First-principles data

With r2SCAN molecular dynamics, we obtain for one impact of a neutral 25 eV Ar atom on OCH3-functionalized α-cristobalite SiO2(101) at 4.9 nm⁻² (normal incidence, trajectory passing 2.00 Å from a H atom 1.9 Å above the top and 1.51 Å from a H atom 0.6 Å above the top, slab at 0 K, depth measured down from the host's highest atom, negative above it) (remark: the total energy wasn't well conserved; one trajectory, not a mean) a kinetic energy of the slab (at 37.5 fs) of 1.97 eV, a kinetic energy of the slab (at 44 fs) of 2.97 eV, a kinetic energy of the slab (at 66.1 fs) of 5.74 eV, a kinetic energy of the slab (at 93 fs) of 6.58 eV, a kinetic energy of the slab (at 103.2 fs) of 9.43 eV and a kinetic energy of the slab (at 171.6 fs) of 5.80 eV.
Calculations on randomly placed Zr atoms on Ru sites in elemental ruthenium (Ru) (P63/mmc) (defect-to-lattice-site ratio 6.2:100) with DFT-PBEsol yield a typical distance from Zr to the nearest Zr of 3.55 Å, a typical distance from Zr to the nearest Ru of 2.66 Å and a typical distance from Ru to the nearest Ru of 2.60 Å.
With LC-ωPBE-D3(BJ)/SMD//B3LYP-D4, we obtain for the aqueous Si–Ge oxidation reaction between H2O2 and the SiH2(GeH3)–GeH3 molecular cluster model of SiGe (explicit solvation by 6 extra waters, 1 molar etchant, oxidation in more than one elementary step) (remark: this method missed its lab check) a Gibbs energy of the reactant complex relative to the separated reactants (25 °C) of 27.4 kJ/mol, a Gibbs energy of the intermediate relative to the separated reactants (adduct, 25 °C) of 98.3 kJ/mol and a Gibbs energy of the second transition state relative to the separated reactants (Ge-O forms, Si-Ge breaks, O-O breaks and 3 H transfers, 25 °C) of 144.2 kJ/mol.
Calculations on Pt(CO) adsorbed on Si-terminated PtSi(011) (axes b < a < c) precovered with 5.1 Cl per nm² (1.58 nm² cell) with rev-vdW-DF2 (remark: this method missed its lab check on clean surfaces; the surface itself rearranges) yield a formation energy (against Pt(s), CH4(g), H2O(g) and H2(g)) of 1.85 eV and a change in adsorption energy from the clean surface (positive if weaker) of 0.65 eV.
Calculations on a Si dangling bond (backed by two Si and one Ge, a model of the Pb1 centre) (charge -1; 0.7 Å into the Si0.5Ge0.5 from the interface; nearest its centre are Si at 0.0 Å, Si at 2.3 Å and Si at 2.3 Å) in a stack of SiO2 on Si0.5Ge0.5(001) strained to Si with PBEsol on HSE06 geometries (remark: atoms' shifts narrowly missed their lab check; one small model of the interface; the alloy is an ordered stand-in) yield an initial-state Si 2p binding-energy shift caused by the defect (one atom 0.0 Å from the defect's centre) of -1.05 eV, an initial-state Si 2p binding-energy shift caused by the defect (mean over 2 atoms 2.3 Å from the defect's centre) of -0.48 eV, an initial-state Ge 2p binding-energy shift caused by the defect (one atom 2.4 Å from the defect's centre) of -0.50 eV, an initial-state O 1s binding-energy shift caused by the defect (one atom 3.2 Å from the defect's centre, the lower in value of 2 sorts there) of -0.53 eV, an initial-state O 1s binding-energy shift caused by the defect (one atom 3.2 Å from the defect's centre, the higher in value of 2 sorts there) of -0.41 eV and an initial-state O 1s binding-energy shift caused by the defect (one atom 3.3 Å from the defect's centre, the lower in value of 2 sorts there) of -0.48 eV.
With optB88-vdW//rev-vdW-DF2, we obtain for SiH3CH3* dissociation to CH3* and SiH3* on the Si-terminated TaSi2(10-12) surface at a precoverage of 15.7 F nm⁻² (supercell area of 1.53 nm²) (remark: the same calculation in rev-vdW-DF2 missed its lab check on clean surfaces' barriers; the surface itself rearranges; the layer rearranges into a lower form than its reference; the layer has a lower arrangement that the search missed; the barrier may be too high, as the path starts above the reactants' lowest state; counts from the reactant's rearranged layer; the top may be too high, as its layer is in a higher form than the reactant's; the search may have missed a lower arrangement of the layer; may include a further rebuilding of the surface) an activation barrier from the adsorbed reactant of 1.63 eV.
Calculations on the reaction TiF4* → TiF3* + F* on Al-terminated Al3Ti(110) precovered with 5.7 C2H5 per nm² (1.4 nm² cell) with harmonic transition-state theory on r2SCAN+rVV10//rev-vdW-DF2 (remark: the same calculation in rev-vdW-DF2 missed its lab check on clean surfaces' barriers; the barrier may be too high, as the path starts above the reactants' lowest state; the saddle has no imaginary mode on a rigid slab; the layer rearranges into a higher form than its reference, and a lower one may exist; any barrier to entering the layer is left out; may be too fast, as any rise to the separated fragments isn't counted) yield a log10 of the reaction probability per collision from the gas (300 °C, if the layer doesn't block it) of -1.7.
Calculations on the reaction CHCHCH* → C2H2* + CH* on Al-terminated Ni2Al3(10-11) with optB88-vdW//rev-vdW-DF2 (remark: the same calculation in rev-vdW-DF2 missed its lab check; a much lower path may exist) yield an activation barrier from the adsorbed reactant of 1.53 eV.
With LAK on r2SCAN geometries, we obtain for an In atom (bonded to 5 O; 3.35 Å from the defect) at interstitial H (charge -1; as H on metal; nearest metals Zn at 1.6 Å, Ga at 1.8 Å, In at 3.1 Å, In at 3.3 Å and In at 3.3 Å) in amorphous In-Ga-Zn oxide (In:Ga:Zn = 3:1:1) (remark: such values missed their lab check, which had only other elements; a learned potential made the glass; usually not the lowest form at this charge) a quadrupole coupling C_Q of ¹¹⁵In of 223 MHz.
Calculations on the band of the antisymmetric N-H stretch of NH2 bonded to Si (the lower in wavenumber of 2 such; one mode per cell) at the reacting site before the step N-H* + HfCl4 → N-HfCl3* + HCl on amorphous Si3N4 at surface coverages of 4.3 nm⁻² for NH2 and 4.3 nm⁻² for NH (1.2 nm² surface cell) with DFT-PBEsol (remark: such values missed their lab check in r2SCAN+rVV10; one small patch, and a learned potential made the glass) yield a harmonic wavenumber of 3478 cm-1.
Calculations on an In atom (neighbours O at 2.10, 2.14, 2.19 and 2.40 Å; nearest metal Ga at 2.94 Å; 3.43 Å from the defect) with the most spin in its sphere at an O vacancy holding one H (charge 0; as H on metal; the missing O was bonded to 2 In and 1 Zn; nearest metals In at 2.0 Å, Zn at 2.1 Å, In at 2.6 Å, Ga at 3.2 Å and Ga at 3.3 Å) in amorphous InGaZnO4 (cooled at 270 K/ps) with LAK on r2SCAN geometries (remark: a learned potential made the glass; it may ionize in a larger cell; this form is never the stable one in HSE06) yield a net s spin on the atom (in its PAW sphere) of 0.212 electrons, a net p spin on the atom (in its PAW sphere) of 0.076 electrons and a net d spin on the atom (in its PAW sphere) of -0.002 electrons.
With ωB97M-V//ωB97X-D3(BJ), we obtain for the gas-phase protolysis TaH2Cp2(OH) + H2O → TaHCp2(OH)2 + H2 a Eckart tunneling factor at the highest transition state (100 °C) of 2.2, a Eckart tunneling factor at the highest transition state (200 °C) of 1.6, a Eckart tunneling factor at the highest transition state (300 °C) of 1.4 and a Eckart tunneling factor at the highest transition state (400 °C) of 1.3.